[r2SCAN+rVV10] InGaP2(112) [P-4m2] [zincblende (110)]/Ge(110) [Fd-3m] junction, coincidence cell 2: interface separation work (W_sep) = 2.14 J/m2, closest atomic contact across the interface = 2.36 Å, interfacial dipole step Δ_dip = -0.13 eV
[r2SCAN+rVV10] AgInTe2(110) [I-42d]/HgCdTe2(100) [P-4m2] [zincblende (110)] junction, coincidence cell 2: interface separation work (W_sep) = 0.73 J/m2, closest atomic contact across the interface = 2.78 Å, interfacial dipole step Δ_dip = 0.19 eV
[r2SCAN+rVV10] P63/mmc WB2(0001) on P2/c InNbO4(110) (remark: this method failed a lab check: work of separation): interface separation energy = 2.57 J/m2
[r2SCAN+rVV10] V3B4(001) [Immm]/SrTe(100) [Fm-3m] junction (remark: this method failed a lab check: work of separation): interface separation energy = 1.22 J/m2
[r2SCAN+rVV10] Ni3P(100) [I-4]/SrTiO3(100) [Pm-3m] junction (remark: this method failed a lab check: work of separation): interface separation energy = 1.53 J/m2
[r2SCAN+rVV10] MgBr2(0001) [P-3m1]/AgCuS(001) [Cmcm] junction: interface separation energy = 0.22 J/m2, minimum distance across the interface d_min = 3.31 Å, interface dipole (ID) = -0.41 eV
[r2SCAN+rVV10] RuO2(110) [P42/mnm]/Y2BiO2(103) [I4/mmm] junction: interface separation energy = 2.24 J/m2, minimum distance across the interface d_min = 2.06 Å, contact potential difference Φ(RuO2) − Φ(Y2BiO2) = 1.77 eV
[r2SCAN+rVV10] Cr(110) on ZrC(001) (rock salt structure): work of interfacial separation per unit area = 2.96 J/m2, effective work of adhesion min(W_sep, 2γ_metal) = 2.96 J/m2, angle of contact = 93 °, vertical distance across the interface = 1.65 Å
[r2SCAN+rVV10] Ca3WO6(010) [P21/c]/Bi2SiO5(110) [Cmc21] junction: interface separation energy = 1.33 J/m2, minimum distance across the interface d_min = 2.16 Å, interface dipole (ID) = 0.66 eV
[r2SCAN+rVV10] Mo2N(001) [I41/amd]/Sc2O3(100) [Ia-3] junction (remark: this method failed a lab check: work of separation): interface separation energy = 1.63 J/m2
[r2SCAN+rVV10] TiGe2(111) [Fddd]/LaSF(001) [P4/nmm] junction (remark: this method failed a lab check: work of separation): interface separation energy = 0.51 J/m2
[r2SCAN+rVV10] WS2(0001) [P63/mmc]/GaAsO4(0001) [P3121] junction: interface separation energy = 0.30 J/m2, minimum distance across the interface d_min = 2.80 Å, interface dipole (ID) = -0.47 eV
[r2SCAN+rVV10] C2/m AlNbO4(110) on Fm-3m PbSe(110): interface separation energy = 0.86 J/m2, minimum distance across the interface d_min = 2.35 Å, interface dipole (ID) = 0.51 eV
[r2SCAN+rVV10] In(001) [I4/mmm]/HfO2(11-1) [P21/c] junction (remark: this method failed a lab check: work of separation): interface separation energy = 0.60 J/m2
[r2SCAN+rVV10] Ba2Bi2O5(011) [P21/c]/RbH(100) [Fm-3m] junction: interface separation energy = 0.37 J/m2, minimum distance across the interface d_min = 2.67 Å, interface dipole (ID) = 0.36 eV
[r2SCAN+rVV10] Mo(110) [Im-3m]/Li3TaO4(001) [C2/c] junction (remark: this method failed a lab check: work of separation): interface separation energy = 1.41 J/m2